[DD-PBE0 on HSE06 geometries] monoclinic HfO2, Mg–F defect pair (Mg_Hf–F_O), charge 0, spin 1/2, on the O site with 3 Hf at a mean 2.08 Å, about C1 symmetry, nucleus: O with 2 Hf at 2.00 to 2.01 Å and 1 Mg at 2.13 Å, 2.72 Å from the atom with the most spin (remark: this charge is never the stable one): ¹⁷O A_iso = -5.84 MHz, A_dip(¹⁷O) (A∥ = A_iso + 2A_dip) = -6.87 MHz, ¹⁷O CQ = 1.13 MHz, Voronoi spin population of the atom = 0.038 electrons
[r2SCAN on HSE06 geometries] monoclinic ZrO2 (P2_1/c, #14), Ta–Al defect pair (Ta_Zr–Al_Zr), charge +1, spin 1/2, about C1 symmetry, nucleus: O with 3 Zr at 2.04 to 2.18 Å, 2.98 Å from the atom with the most spin (remark: a lower, rearranged state exists; in a test radical the isotropic part was over 25% off the all-electron value): ¹⁷O A_iso = -4.26 MHz, A_dip(¹⁷O) (A∥ = A_iso + 2A_dip) = -4.45 MHz
[r2SCAN on HSE06 geometries] θ-Al2O3, vacancy–Ga defect pair (V_O–Ga_Al), charge +1, spin 1/2, on the Al site with 4 O at a mean 1.77 Å and the O site with 3 Al at a mean 1.83 Å, about Cs symmetry, nucleus: O with 3 Al at 1.76 to 1.83 Å, 3.34 Å from the atom with the most spin, mean of 2 alike (remark: this charge is never the stable one; in a test radical the isotropic part was over 25% off the all-electron value): ¹⁷O A_iso = -11.4 MHz, A_dip(¹⁷O) (A∥ = A_iso + 2A_dip) = -2.80 MHz
[PBEsol on HSE06 geometries] ordered Hf0.5Zr0.5O2 (Pc, #7), C–Al defect pair (C_O–Al_Zr), polar orthorhombic phase, Hf and Zr in alternate (001) planes, charge 0, spin 1/2, on the O site with 1 Hf and 2 Zr at a mean 2.11 Å, about C1 symmetry, nucleus: O with 1 Zr at 2.03 Å and 2 Hf at 2.04 to 2.12 Å, 3.07 Å from the atom with the most spin: ¹⁷O A_iso = -9.82 MHz, A_dip(¹⁷O) (A∥ = A_iso + 2A_dip) = -1.90 MHz, Voronoi spin population of the atom = 0.017 electrons